{"compound": "B3 Mn1 Nb1", "space_group": "Cmcm", "method": "r2SCAN with spin–orbit coupling", "anisotropy constant K [MJ/m³]": 0.51, "magnetocrystalline anisotropy (MCA) [meV per magnetic atom]": 0.14}